[r²SCAN] Nb grain-boundary diffusion in the (10-12)[1-210] symmetric tilt GB of HCP Ru (remark: this method missed its lab check): segregation energy, E_seg, with respect to the most stable bulk site in Ru (negative for attraction) = -0.59 eV